When the (1 0 0) surface plane of BaHfO₆SnSr (space group No. 216) (outermost layer HfSnO₄, subsurface BaSrO₂, from the bulk band edges) is calculated with r2SCAN meta-GGA, the valence band maximum below the vacuum level is 5.8 eV. When the (1 1 1) surface plane of CaCoO₈Te₂ (space group No. 65) (outermost layer half a layer of CoO₂, subsurface O, from the bulk band edges) is calculated with r2SCAN+U, the valence band maximum below the vacuum level is 6.4 eV.